Simulation summary

Q: What does r2SCAN+rVV10 with HSE06 band edges + a hydrogenic model with r2SCAN's band mass give for a lithium interstitial (Liᵢ) in Al₂SbAs (P4̄m2) (atomically ordered alloy, growth limit most favourable to defect formation, lithium chemical potential of -0.85 eV measured from the element) (remark: a lower state may be missing; not checked against measurements)?
A: The formation energy with Fermi level at valence band top (charge 0) is 0.86 eV.

Q: What does harmonic transition-state theory on optB88-vdW//rev-vdW-DF2 give for the reaction SiHI* → SiH* + I* on Co/Si-terminated CoSi2(110) (remark: the same calculation in rev-vdW-DF2 missed its lab check on barriers)?
A: The log10 of the forward rate constant in s⁻¹ (200 °C) is 10.9, the log10 of the forward rate constant in s⁻¹ (300 °C) is 11.2, the log10 of the forward rate constant in s⁻¹ (400 °C) is 11.4 and the log10 of the backward rate constant in s⁻¹ (300 °C, per site at unit coverages) is 6.5.

Q: What does r2SCAN+rVV10 give for the band of the symmetric Mo-Cl stretch of Cl bonded to three Mo (mixed with the symmetric W-Cl stretch of Cl bonded to Mo and W; one mode per cell) at the reacting site before the step WCl4* → WCl3* + Cl* (earlier: WCl5 dissociates at its bond to Cl) on bare Mo(110) surface (simulation cell of 1.1 nm²) (remark: such values missed their lab check in r2SCAN+rVV10)?
A: The harmonic wavenumber is 301 cm-1.

Task: estimate the LAK on r2SCAN geometries result for a Zn atom (bonded to 4 O; 3.05 Å from the defect) (the higher in coupling of 2 such) at interstitial H (charge +1; as a hydroxyl; nearest metals In at 2.6 Å, In at 2.7 Å, In at 2.8 Å, Zn at 3.0 Å and In at 3.1 Å) in non-crystalline In-Zn oxide of metal composition In:Zn = 1:1 (remark: such values missed their lab check; a learned potential made the glass).
Answer: quadrupole coupling C_Q of ⁶⁷Zn 21.4 MHz

Task: estimate the r2SCAN+rVV10 result for the band of the O-H stretch of weakly hydrogen-bonded OH bonded to Si (one mode per cell) at the reacting site before the step O-MoCl4* + SiH4 → O-MoHCl3* + SiH3Cl (earlier: MoCl5 binds at O-H and loses Cl as HCl) on α-cristobalite SiO₂(101) with a single-silanol density of 4.9 nm⁻² (simulation cell of 1.6 nm²) (remark: such values missed their lab check in r2SCAN+rVV10).
Answer: harmonic wavenumber 3677 cm-1 and harmonic wavenumber with D in place of H 2678 cm-1

Q: What does transition-state theory on RPBE with PBEsol's prefactor give for a single Fe adatom at an A step (with a square microfacet) of Hf(0001) (remark: the same calculation in r2SCAN+rVV10 missed its lab check on barriers; the program warned about an electronic state; functionals disagree on its spin; the slab's magnetism may be an artefact)?
A: The rate per path of hopping along the step's foot (25 °C) is 2.4 s⁻¹, the rate per path of hopping along the step's foot (100 °C) is 720 s⁻¹, the rate per path of hopping along the step's foot (250 °C) is 470000 s⁻¹ and the rate per path of hopping along the step's foot (400 °C) is 1.7e+07 s⁻¹.

Q: What does PBEsol on HSE06 geometries give for the indium-iron pair (In_Ga–Fe_Ga) in monoclinic gallium(III) oxide (charge +1, spin 2, on the Ga site with 6 O at a mean 2.00 Å and the Ga site with 6 O at a mean 2.00 Å, about C1 symmetry, nucleus: O with 3 Ga at 1.86 to 2.07 Å and 1 Fe at 2.10 Å, 2.1 Å from the atom with the most spin) (remark: the ground state is unsure)?
A: The isotropic ¹⁷O hyperfine coupling a is -12.8 MHz, the axial ¹⁷O hyperfine coupling b (A∥ = a + 2b) is -4.49 MHz, the quadrupole coupling eQVzz/h of ¹⁷O is -2.43 MHz and the net spin on the atom (in its Voronoi cell) is 0.110 electrons.

Q: What does r2SCAN with a full core hole give for an O atom (neighbours Ga at 1.88 Å (which has 5 O), Zn at 2.08 Å (4 O), Zn at 2.10 Å (5 O), In at 2.15 Å (5 O)) in amorphous InGaZnO_x (In/Ga/Zn molar ratio 2/1/1) (defect-free, melt-quenched sample 7, broadened by 1 eV, energy scale aligned to the experimental peak of ZnO) (remark: such values missed their lab check; a learned potential made the glass)?
A: The onset of the O K-edge absorption (where the cross-section reaches 0.25 Mb) is 531.99 eV, the centroid of the O K-edge absorption (over 528 to 548 eV) is 538.82 eV, the peak energy of the O K-edge absorption (1st of 3 peaks) is 534.2 eV, the peak energy of the O K-edge absorption (2nd of 3 peaks) is 537.7 eV and the peak energy of the O K-edge absorption (3rd of 3 peaks) is 543.6 eV.